substitutional carbon complex at sites B(-1,-1), B(-1,-2), N(-1,-2) and N(-1,0) in hexagonal boron nitride under an applied strain of (+2%, +2%) | r2SCAN Berry phase and orbital centroids | Stark dipole: 21.7 D